transition-state theory on optB88-vdW//r²SCAN+rVV10 run on amorphous Si3N4 with 4.3 NH2 and 4.3 NH per nm², reaction N-H* + MoO2Cl2 → N-MoO2Cl* + HCl at a full inhibitor layer of acetylacetone (enol) (bound by Hacac + NH2* → C5H7O2* + NH3; 3.4 per nm²), 1.16 nm² cell, gas at 10 Pa (remark: not checked against measurements; from a constrained structure, not a true saddle; its edge-sharing tetrahedra may be unusually reactive; one patch of a glass that a learned potential made; the slab has a lower form; with estimated vibrations) finished: log k (base 10, k in s⁻¹) for the surface reaction from the adsorbed state at 400 °C = -15.8